Computed values

| Compound | System | Method | Remark | Result |
|---|---|---|---|---|
| methyl-terminated amorphous SiO2 with residual OH (2.8 Si-CH3 and 1.4 OH per nm²), a model of SiOCH | reaction O-H* + MoOCl4 → O-MoOCl3* + HCl, 1.45 nm² cell, gas at 10 Pa | transition-state theory on ωB97M-V//r2SCAN+rVV10 | r2SCAN+rVV10 missed its lab check on sticking probabilities; one patch of a glass that a learned potential made; the slab may have a lower form | kB T² d ln k/dT for the reaction from the adsorbed state at 250 °C 0.69 eV; log10 of the rate constant from the adsorbed state in s⁻¹ at 250 °C 5.9; log10 of the backward rate constant (s⁻¹) at 250 °C 7.1; log10 of the reactive uptake coefficient at 250 °C -4.3 |
| bare ruthenium(0001) | reaction HfI4 → HfI3* + I* at a full inhibitor layer of aniline (bound by aniline → C6H6N* + ½ H2; 1.9 per nm²), less one molecule per cell,, 1.57 nm² cell, gas at 10 Pa | transition-state theory on optB88-vdW//r2SCAN+rVV10 | not checked against measurements; other bonds change too; with estimated vibrations | kB T² d ln k/dT for the reaction from the adsorbed state at 250 °C 0.11 eV; log10 of the rate constant from the adsorbed state in s⁻¹ at 250 °C 12.0; log10 of the backward rate constant (s⁻¹) at 250 °C 11.6; log₁₀ of the forward reaction rate per surface site (s⁻¹) at 250 °C, back reaction ignored 3.9 |
| amorphous Si3N4 with 4.3 NH2 and 4.3 NH per 100 Å² of surface | reaction [C2H3O2]* + Hf(MeCp)2Me2 → Me* + [C2H3O2]Hf(MeCp)2Me (Hf(MeCp)2Me2 = dimethylbis(methylcyclopentadienyl)hafnium) at a full inhibitor layer of acetic acid (bound by AcOH + NH2* → C2H3O2* + NH3; 4.3 per nm²), less one molecule per cell,, 1.16 nm² cell, gas at 10 Pa | transition-state theory on rev-vdW-DF2//r2SCAN+rVV10 | not checked against measurements; crowded by its periodic images; from a constrained structure, not a true saddle; its edge-sharing tetrahedra may be unusually reactive; one patch of a glass that a learned potential made; the slab has a lower form; with estimated vibrations | kB T² d ln k/dT for the reaction from the adsorbed state at 250 °C 1.71 eV; log10 of the rate constant from the adsorbed state in s⁻¹ at 250 °C -4.5 |
| bare tungsten(110) | reaction [C4H7O]* + Mo(NtBu)2(NMe2)2 → NMe2* + [C4H7O]Mo(NtBu)2(NMe2)* (Mo(NtBu)2(NMe2)2 = bis(tert-butylimido)bis(dimethylamido)molybdenum) at a full inhibitor layer of butanal (bound by butanal → C4H7O* + ½ H2; 4.0 per nm²), 1.48 nm² cell, gas at 10 Pa | transition-state theory on rev-vdW-DF2//r2SCAN+rVV10 | not checked against measurements; a higher saddle may lie on the way; the top may be a constrained point on the way into the layer; with estimated vibrations | kB T² d ln k/dT for the reaction from the adsorbed state at 250 °C 3.75 eV; log10 of the rate constant from the adsorbed state in s⁻¹ at 250 °C -26.9; log10 of the backward rate constant (s⁻¹) at 250 °C -1.8; log₁₀ of the forward reaction rate per surface site (s⁻¹) at 250 °C, back reaction ignored -38.2 |